DFT results

formula	symmetry	case	functional	result
KBa2AsBr2	No. 38	Ca_{Ba}, 1 in 8	DFT (PBE)	a-axis lattice constant 12.54 Å; unit-cell parameter b 4.605 Å; lattice parameter c 7.976 Å; average bond length at the dopant site (7 nearest neighbors) 3.352 Å; atomic volume change ΔΩ/Ω0 -2.141 %
ferroelectric LiNbO3	-	neutral V_{Nb}, 40-atom cell	DFT (PBEsol)	cell spin magnetic moment 5 μ_B; maximum site-projected spin moment 0.818 μ_B